Calculated properties

crystal, system, theory, remark, result
clean TiN(100), "reaction Hf(NMe2)4 → C8H23HfN4* + H* (by C-H scission, on the surface's metal atoms; Hf(NMe2)4 = tetrakis(dimethylamido)hafnium) at a full inhibitor layer of bis(dimethylamino)dimethylsilane (bound by SiMe2(NMe2)2 → SiC4H12N* + C2H6N*; 1.1 per nm²), less one molecule per cell,, cell footprint 1.78 nm², gas pressure set to 10 Pa", transition-state theory on r2SCAN+rVV10, not checked against measurements; no path to this product was searched; with estimated vibrations, "log10 of the net rate per site in s⁻¹ at 150 °C, ignoring competing reactions -15.8; log10 of the net rate per site in s⁻¹ at 250 °C, ignoring competing reactions -10.3; log10 of the net rate per site in s⁻¹ at 350 °C, ignoring competing reactions -6.5"
gas-phase reaction SbMe2(NH2) → SbMe2 + NH2, -, a collision-limit estimate on PBE0-D3(BJ), not checked against measurements, upper bound on log10(k∞/s⁻¹) at 200 °C -11.7; upper bound on log10(k∞/s⁻¹) at 300 °C -6.6; upper bound on log10(k∞/s⁻¹) at 400 °C -3.1
amorphous TiO2 film surface with an areal OH density of 4.1/nm², "tricarbonyl(trimethylenemethane)ruthenium adsorbed on a full inhibitor layer of pyridine (bound by pyridine + H* → C5H6N*; 1.4 per nm²), less one molecule per cell,, in-plane cell area 1.46 nm²", transition-state theory on r2SCAN+rVV10, not checked against measurements; one patch of a glass that a learned potential made; with estimated vibrations, "activation energy of non-dissociative desorption at 250 °C (Arrhenius) 0.57 eV; lg(A/s⁻¹) for desorption of the undissociated molecule, T = 250 °C 17.6; common logarithm of k_des in s⁻¹ for the molecularly adsorbed species leaving intact at 150 °C 10.7; common logarithm of k_des in s⁻¹ for the molecularly adsorbed species leaving intact at 250 °C 12.0; common logarithm of k_des in s⁻¹ for the molecularly adsorbed species leaving intact at 350 °C 12.9"
an isolated pair of neutral Br and Sn atoms, "lowest electronic state found, spin-unrestricted", scalar-relativistic r2SCAN, -, spin-squared expectation value ⟨S²⟩ at 1.3 Å 0.76; spin-squared expectation value ⟨S²⟩ at 1.4 Å 0.76; spin-squared expectation value ⟨S²⟩ at 1.5 Å 0.76; spin-squared expectation value ⟨S²⟩ at 1.6 Å 0.76; spin-squared expectation value ⟨S²⟩ at 1.8 Å 0.76; spin-squared expectation value ⟨S²⟩ at 2 Å 0.76
the reaction CHC* → C2* + H* on Si-terminated HfSi(210) (axes b < c < a), -, optB88-vdW//rev-vdW-DF2, the same calculation in rev-vdW-DF2 missed its lab check, transition-state energy relative to the adsorbed reactant 1.00 eV
MoCp adsorbed on Mo(321), -, rev-vdW-DF2, -, d_min(Mo_ads-Mo_surf) 2.45 Å; nearest surface Mo distance from adsorbate C 2.26 Å; nearest surface Mo distance from adsorbate H 2.10 Å; max. Mo-C bond length (adsorbate) 2.57 Å; largest C-C bond length inside the adsorbate 1.54 Å; carbon–hydrogen bond length in the adsorbate 1.14 Å
gas-phase dissociative electron attachment e⁻ + Ag(CNMe) → Ag + CNMe⁻ (as loosely held pieces), CNMe: methyl isocyanide, B2GP-PLYP-D3(BJ)//ωB97X-D3(BJ), not checked against measurements, thermochemical threshold at 0 K 0.47 eV
gas-phase reaction GeH3(OEt) → GeH2 + EtOH, -, transition-state theory on PBE0-D3(BJ), not checked against measurements, log10 k_uni (s⁻¹) in the high-pressure limit at 200 °C -11.4; log10 k_uni (s⁻¹) in the high-pressure limit at 300 °C -7.0; log10 k_uni (s⁻¹) in the high-pressure limit at 400 °C -3.9
P6_3mc GaN with a substitutional Te_N concentration of 6.1×10²⁰ cm⁻³ (1.39% of N sites), "neutral dopants on a regular lattice, r2SCAN cell of the dopant-free crystal, SOC off", LAK on r2SCAN geometries, not checked against measurements, calculated band gap E_g of the undoped host 2.699 eV
rutile TiO2, "(100) film strained 50% of the way to the lattice of WO2, space group Pnnm", DD-PBE0 on r2SCAN+rVV10 geometries, not checked against measurements; its symmetry isn't settled, calculated electronic band gap 3.1 eV
product complex for the gas-phase ligand-exchange reaction Ir(CH2CHCH2)(CO)3 + Si2H6 → IrH(CO)3 + CH2CHCH2SiH2SiH3, total electron spin 0, r2SCAN-D4//ωB97X-D3(BJ), not checked against measurements, 298 K enthalpy referenced to the isolated reactants -67.6 kJ mol⁻¹
fcc Rh Σ9 (114)[1-10] symmetrical tilt grain boundary with H impurity, area per solute atom of 1.23 nm², r²SCAN, this method missed its lab check, segregation energy from interstitial solution in bulk rhodium to the energetically most favourable site (negative if bound) -0.21 eV